Al [Fm-3m], random substitution of aluminum by niobium, 2.9 per 100 lattice sites by DFT-PBEsol => shortest distance from Nb to the nearest Nb 2.81 Å, shortest distance from Nb to the nearest Al 2.75 Å, shortest distance from Al to the nearest Al 2.72 Å